{"compound": "Pb3Mg2", "space_group": "R-3m", "system": "shear strain of +2.4% between the [0001] and [11-20] directions", "method": "rVV10", "density of states within about 0.2 eV of the Fermi level [states/eV per atom]": 0.499}
{"compound": "AlCsTe2", "space_group": "C2", "method": "r2SCAN", "remark": "doubtful", "formation energy [eV/atom]": -1.0}
{"compound": "Sc2SbAsSe6", "space_group": "Pm", "method": "PET-OMat-S (machine-learned potential)", "bulk modulus [GPa]": 31}
{"compound": "ZnCa2O3", "space_group": "C2/m", "method": "PBEsol", "electron effective mass [m_e]": 0.34}
{"compound": "Ti2S", "space_group": "P6_3/mmc", "system": "with the lattice vectors of Hf2S", "method": "mBEEF", "density of states within about 0.2 eV of the Fermi level [states/eV per atom]": 0.895}
{"compound": "Ag3Ca2", "space_group": "P-3m1", "method": "r2SCAN", "density of states within about 0.2 eV of the Fermi level [states/eV per atom]": 0.489, "Drude plasma energy (mean over directions) [eV]": 4.660, "Drude plasma energy (in the basal plane) [eV]": 4.722, "Drude plasma energy (along c) [eV]": 4.533, "resistivity times mean free path, ρλ (mean over directions) [10⁻¹⁶ Ω m²]": 16.04, "resistivity times mean free path, ρλ (in the basal plane) [10⁻¹⁶ Ω m²]": 16.23}
{"compound": "D022 Ni3W", "method": "r2SCAN", "resistivity from phonons at 300 K (in the basal plane) [μΩ cm]": 16.50, "resistivity from phonons at 300 K (along c) [μΩ cm]": 55.09, "electron-phonon coupling constant λ": 0.399, "electrons' mean free path at 300 K [nm]": 5.587}
{"compound": "InZnCa4", "space_group": "P4/mmm", "method": "r2SCAN", "formation energy [eV/atom]": -0.3}